The (100) face of Co2 Cu1 Zr2 [P4/mbm] (13.2 Å film) was studied in HSE06, where its work function equals 3.6 eV.

Within PBEsol, S substituting for Se (next to 2 Ca and 4 La) in CaLa3Se4 [Cmmm] (1 in 16) is found to have an energy of substitution of -0.3 eV.

The (010) face of In1 Mg2 Rh3 [Cmmm] (13.2 Å film) was studied in r2SCAN+D3(BJ), where its work function equals 4.4 eV.

A neutral Sc_Al center in Al1 Ga1 N3 Sc1 [Cmc2₁] (24-atom cell) was studied in HSE06, where its computed maximum bandgap in the neighbourhood of the Fermi energy equals 4.412 eV and its computed highest occupied to lowest unoccupied eigenvalue gap equals 4.412 eV.

Within HSE06, a P_Sb center in ordered LaAs₀.₅Sb₀.₅ [R-3m] (1 in 7) is found to have an electronic density of states near the Fermi level (within about 0.4 eV) of 0.083 states/eV per atom.

Within MS1, a neutral V_Se center (site 8 of 8) in a sheet of ordered Hf₀.₈Zr₀.₂Se₁.₆Te₀.₄ (30-atom cell, from the pure elements) (remark: doubtful: it includes the strain energy of another functional's geometry) is found to have a ΔE_f of 3.3 eV.

A Pt_Co center (site 2 of 3) in Al1 Co3 Cu4 [P3m1] (8.33% Pt) was studied in LDA, where its electronic density of states near the Fermi level (within about 0.4 eV) equals 0.766 states/eV per atom, its spin polarisation near the Fermi level equals -46.33 %, its total magnetic moment per cell equals 17.53 μ_B and its maximum atom-resolved spin moment equals 1.601 μ_B.

Within HSE06, the (311) face of Cu3Au-type CrPt₃ (7.0 Å film) (remark: doubtful: the result may have an error that comes from the set-up or the analysis) is found to have a maximum atom-resolved spin moment of 3.564 μ_B.

Within PBEsol, Ag3 Cu1 La2 [Pmm2] is found to have a bulk modulus of 66 GPa.

The (10-11) face of As2 Na2 Th1 [P-3m1] (13.7 Å film) was studied in HSE06, where its computed min. direct gap equals 0.622 eV.

Sb substituting for Se in NbMoS3Se [P1] (1 in 6) was studied in r2SCAN (remark: doubtful: it includes the strain energy of another functional's geometry), where its energy of substitution equals 1.7 eV.

Within r2SCAN, the (100) surface of MnNi3 [I4/mmm] (5.3 Å film) is found to have a total magnetic moment per atom of 1.5 μ_B/atom.

Within r2SCAN+SOC, a neutral Ta-on-Nb antisite in Ti2Ta5Nb [I4/mmm] (32-atom cell, from the pure elements) (remark: doubtful: it includes the strain energy of another functional's geometry) is found to have a ΔE_f of 0.0 eV.

Within r2SCAN, a neutral Wᵢ center in Al2 C2 Nb3 W1 [P3m1] (32-atom cell) is found to have a largest displacement of a host atom of 1.757 angstrom.

Within r2SCAN, a neutral Rb interstitial in Rb2CdSn [Cmcm] (32-atom cell) is found to have a largest displacement of a host atom of 1.984 angstrom.

When Ti (phase not stated) is measured, the mean surface energy is 1.7 J/m² (high temperature, printed temperature unit doubtful). Within HSE12s, the (11-20) face of Ti [R-3m] (5.8 Å film) (remark: doubtful: it includes the strain energy of another functional's geometry) is found to have a surface energy per unit area of 2.1 J/m2.